Computed values

When the reaction RuCp2* → Ru(Cp)* + (Cp)* on Al-terminated RuAl(100) precovered with 16.1 H per nm² (cell cross-section 1.61 nm^2) is calculated with rev-vdW-DF2 (remark: the saddle is mainly another motion than the bond's breaking), the ruthenium-carbon distance in the activated complex (bond being broken) is 2.27 Å, the modulus of the imaginary harmonic frequency of the transition structure on a rigid slab is 79 cm-1, the Bader charge on the adsorbate in the transition state (net) is -1.30 e and the zero-point energy contribution to the forward activation barrier is -0.15 eV.
When the reaction RuCl2(CO)3* → RuCl2(CO)2* + CO* on Ru(0001) precovered with 7.9 O per nm² (1.02 nm² cell) is calculated with rev-vdW-DF2, the ruthenium-carbon distance in the activated complex (bond being broken) is 3.25 Å, the modulus of the imaginary harmonic frequency of the transition structure on a rigid slab is 61 cm-1, the Bader charge on the adsorbate in the transition state (net) is -0.73 e and the zero-point energy contribution to the forward activation barrier is -0.01 eV.
We ran rev-vdW-DF2 on the reaction Ru(CO)4* → Ru(CO)3* + CO* on Ru/Si-terminated CsCl-type RuSi(110) precovered with 4.1 CO per nm² (cell cross-section 0.97 nm^2) (remark: the barrier may be too high, as the path starts above the reactants' lowest state; the saddle has no imaginary mode on a rigid slab) and found that its ruthenium-carbon distance in the activated complex (bond being broken) is 2.66 Å, its Bader charge on the adsorbate in the transition state (net) is -0.55 e and its zero-point energy contribution to the forward activation barrier is 0.01 eV.